First-principles data

Q: What does DFT (PBE) give for PdAl2 (Fm-3m)?
A: The net moment is 0.00 μB/atom.

Q: What does r2SCAN meta-GGA give for potassium thioantimonite (K3SbS3) (R3m, rhombohedral)?
A: The net moment is 0.00 μB/atom.

Q: What does r2SCAN meta-GGA give for the hafnium zirconium oxide HfZr2O (P63/mmc, hexagonal)?
A: The net moment is 0.00 μB/atom.

Task: estimate the r²SCAN+rVV10 result for Ir2Te2ICl (Pmm2, orthorhombic).
Answer: net moment 0.00 μB/atom

Task: estimate the r²SCAN+rVV10 result for Be7P2Se4 (P63/mmc, hexagonal).
Answer: net moment 0.00 μB/atom

Q: What does r²SCAN+rVV10 give for Sr9MgSi10P20 (I-4, tetragonal)?
A: The net moment is 0.00 μB/atom.

Q: What does DFT (PBEsol) give for intermetallic OsBe2 (Fd-3m, cubic)?
A: The net moment is 0.00 μB/atom.

Q: What does r²SCAN+rVV10 give for Tl2Se2Br (I4/mmm, tetragonal)?
A: The net moment is 0.00 μB/atom.

Task: estimate the r2SCAN meta-GGA result for TiWB2O8 (I-4, tetragonal).
Answer: net moment 0.00 μB/atom

Task: estimate the r2SCAN meta-GGA result for the lithium lutetium zinc nitride LiLuZnN2 (P3m1, trigonal).
Answer: net moment 0.00 μB/atom

Task: estimate the r²SCAN+rVV10 result for the bismuth thorium telluride BiThTe (Immm, orthorhombic).
Answer: net moment 0.00 μB/atom

Task: estimate the PBE0 result for KTaSiO5 (Cm, monoclinic).
Answer: net moment 0.00 μB/atom

Q: What does DFT (PBE) give for the sodium lithium antimonide Na2LiSb (P63/mmc, hexagonal)?
A: The net moment is 0.00 μB/atom.

Q: What does HSE06+D3 give for the tungsten molybdenum selenide WMoSe4 (P-6m2, hexagonal)?
A: The net moment is 0.00 μB/atom.

Q: What does r2SCAN meta-GGA give for the calcium silver arsenide CaAgAs (P-62m, hexagonal)?
A: The net moment is 0.00 μB/atom.

Q: What does r2SCAN meta-GGA give for the zirconium titanium vanadium antimonide Zr2TiVSb2 (P-4m2, tetragonal) (remark: the magnetic order is undecided)?
A: The net moment is 0.06 μB/atom.